First-principles data

monoclinic PtAuIn3 (P2/m) by r²SCAN => ΔEf -0.4 eV atom⁻¹
GaAlPSb (Pmc21) by SG4 => compression modulus 67 GPa
trigonal BaAgAlF6 (P312), at 3 GPa by PET-MAD-S 1.6 (machine-learned potential) => cell volume per atom 15 A^3/atom
cubic KNaMnH6 (F-43m) by N12-SX => effective mass of electrons 1.77 m₀
monoclinic Mg2Hf2SnO8 (C2/m) by HSE => calculated energy gap 5.4 eV
rhombohedral Ti3Te4 (R-3) by r²SCAN => cell volume per atom 29 A^3/atom
rhombohedral lithium hexafluoroplumbate (R3) by PBEsol+D3 => cell volume per atom 12 A^3/atom
C4H4Br2 (P-1) by r2SCAN+D4 => orientationally averaged effective hole mass (harmonic average) 3.047 m₀